Sc2Fe2Ba3P2O5 [No. 139]; r2SCAN; calculated density 5.27 g/cm^3; E_hull (compound itself excluded from the hull) -10 meV per atom; cohesive energy 5.69 eV/atom
wurtzite-derived Mg2SbN3 [No. 36]; diffusion Monte Carlo on cohesion (with LDA's fixed nodes, against r²SCAN+rVV10); diffusion Monte Carlo correction to the cohesive energy -0.09 eV/atom
MoCu2O5 [No. 12]; a test of r²SCAN+U's magnetic order (no splitting calculated) (remark: not an altermagnet); mean AM spin splitting at the HSE06 level 0.000 eV
Fe2NbTi [No. 225]; PBEsol; calculated density 7.95 g/cm^3; E_hull (compound itself excluded from the hull) 56 meV per atom; Fermi-level density of states 0.84 per eV per atom